First-principles data

Formula & Space group & Theory & Remark & Energy relative to the composition-weighted average of TaGaOCl₄ and TaGaOBr₄ in their C2 forms [meV atom⁻¹] \\
\hline
TaGaOBr2Cl2 & P1 & LDA & doubtful: it includes the strain energy of another functional's geometry & 5.028 \\
ordered TaGaOBr₀.₅Cl₃.₅ & P1, triclinic & HSE06 & doubtful: it includes the strain energy of another functional's geometry & -0.811 \\